DFT results

Pb<sub>2</sub>SnCl<sub>8</sub> [C2/m, No. 12] was studied in r2SCAN+rVV10 shifted to the HSE06 gap, where its long-wavelength refractive index equals 2.03, its high-frequency dielectric constant equals 4.11, its RI at 589 nm equals 2.10, its optical birefringence (λ → ∞) equals 0.044, its 589 nm birefringence equals 0.055 and its Abbe value equals 17.
Within r2SCAN shifted to the HSE06 gap, K4MgU3O12 [Im-3m] is found to have a long-wavelength refractive index of 1.99, a high-frequency dielectric constant of 3.94, a RI at 589 nm of 2.04, an Abbe value of 24, a direct absorption onset at α = 1 μm⁻¹ of 4.36 eV and a computed E<sub>onset</sub> − E<sub>g</sub> of 0.30 eV.
Within r2SCAN shifted to the HSE06 gap with spin–orbit coupling, PbAl<sub>2</sub>Ti<sub>2</sub>O<sub>8</sub> [P-3, No. 147] is found to have a long-wavelength refractive index of 1.85, a high-frequency dielectric constant of 3.43, a RI at 589 nm of 1.89, an optical birefringence (λ → ∞) of 0.041, a 589 nm birefringence of 0.047 and an Abbe value of 30.
Within r2SCAN+U+rVV10 shifted to the HSE06 gap, Tl3VCl7 [Cm] is found to have a long-wavelength refractive index of 2.42, a high-frequency dielectric constant of 5.85, a RI at 589 nm of 1.95, an optical birefringence (λ → ∞) of 0.540, a 589 nm birefringence of 0.698 and a direct absorption onset at α = 1 μm⁻¹ of 1.33 eV.